First-principles data

| crystal | symmetry | case | functional | remark | isotropic part of the ²⁹Si hyperfine tensor [MHz] | anisotropic part b of the silicon-29 hyperfine interaction (where A∥ = a + 2b) [MHz] |
|---|---|---|---|---|---|---|
| 4H-SiC | P6_3mc | complex formed by silicon-site titanium and silicon-site phosphorus (TiSi–PSi), 4H polytype, charge 0, spin 1/2, on the quasi-cubic site of Si and the quasi-cubic site of Si, about C1 symmetry, nucleus: Si with 4 C at 1.84 to 1.90 Å, 3.19 Å from the atom with the most spin | r2SCAN on HSE06 geometries | the isotropic part lacks core polarization | -35.0 | -1.38 |
| β-Si3N4 | - | complex formed by antisite silicon on the nitrogen sublattice and silicon-site hafnium (SiN–HfSi), charge -2, spin 1/2, on the N site with 3 Si at a mean 1.74 Å, about C1 symmetry, nucleus: Si with 3 N at 1.75 to 1.87 Å and 1 Si at 2.46 Å, 2.46 Å from the atom with the most spin | PBEsol on HSE06 geometries | the isotropic part lacks core polarization | 6.23 | -1.20 |
| diamond cubic Si | - | complex formed by the hydrogen interstitial and selenium at a substitutional site (H(i)–Se(Si)), charge 0, spin 1/2, about C3v symmetry, nucleus: Si with 4 Si at 2.35 to 2.36 Å, 5.84 Å from the atom with the most spin, mean of 3 alike | DD-PBE0 on HSE06 geometries | the cell is far too small for this state; the isotropic part lacks core polarization | -18.9 | -0.33 |
| Si2N2O | Cmc21 | Cr on Si's site, charge -2, spin 2, about C1 symmetry, nucleus: Si with 1 O at 1.65 Å and 3 N at 1.65 to 1.76 Å, 3.22 Å from the atom with the most spin | PBEsol on HSE06 geometries | the isotropic part lacks core polarization | -8.62 | -0.51 |
| zinc-blende SiGe | - | silicon-site mercury (HgSi), an ordered alloy, charge 0, spin 1, about C3v symmetry, nucleus: Si with 4 Ge at 2.36 to 2.41 Å, 2.36 Å from the atom with the most spin, mean of 3 alike | r2SCAN on HSE06 geometries | the ground state is unsure; the isotropic part lacks core polarization | 2.10 | -0.55 |
| alpha-quartz SiO2 | P3_221 | complex formed by silicon-site magnesium and silicon-site magnesium (MgSi–MgSi), charge -1, spin 1/2, about C1 symmetry, nucleus: Si with 4 O at 1.56 to 1.64 Å, 3.88 Å from the atom with the most spin | PBEsol on HSE06 geometries | the isotropic part lacks core polarization | -4.04 | -0.87 |